First-principles data

PET-MAD-S 1.6 (machine-learned potential) predicts that AlGaHgSe4 (space group I-4, tetragonal) has a cell volume per atom of 26.2 A^3/atom. PBEsol predicts that CGePbSn (space group Pmm2, orthorhombic) (remark: doubtful: it relaxed to a cell whose proportions differ from the given one's by over 8%) has a cell volume per atom of 23.2 A^3/atom. PBEsol gives MoO12W3 (space group Pmm2, orthorhombic) (+1.6% biaxial strain in the (001) plane) a cell volume per atom of 14.2 A^3/atom. PBE gives Li2MgNb2O7 (space group I4/mmm) a cell volume per atom of 11.8 A^3/atom.